Simulation summary

## gas-phase reaction Mo(MeCp)(CO)(NO) + Si(OH)2(OSiH3)2 → MoH(OSi(OH)(OSiH3)2)(MeCp)(CO)(NO), second reactant: a molecular model of a geminal silanol; surface modeled: silica
ωB97X-D3(BJ) results
ΔS‡(298 K, 1 bar) relative to separated reactants on the singlet surface: -218.6 J/(mol K)
change in zero-point energy on going from the free reactants to the singlet transition state: -5.7 kJ/mol

## W (Im-3m), off-center O on W's site
DFT (PBEsol) results
remark: not checked against measurements
site energy of O relative to its most favourable site, E_f − E_f,min: 0.28 eV

## V_O in amorphous In-Ga-Zn-O (In:Ga:Zn = 1:2:1 at. ratio), sample #6 (171 atoms), Fermi level at the CBM, relative to ½O2
r2SCAN meta-GGA results
remark: a learned potential made the glass; not checked against measurements
formation energy of the energetically most favourable site, charge +2: 2.03 eV
formation energy of the energetically most favourable site, charge 0: 2.69 eV

## single gas-phase pair of neutral Sb and Xe atoms, lowest state found, referenced to the free atoms
scalar-relativistic PBE0 results
remark: not checked against measurements
V(r = 0.8 Å): 789.5 eV
V(r = 0.9 Å): 505.3 eV
V(r = 1 Å): 326.4 eV
V(r = 1.1 Å): 215.8 eV
V(r = 1.2 Å): 146.7 eV
V(r = 1.3 Å): 102.1 eV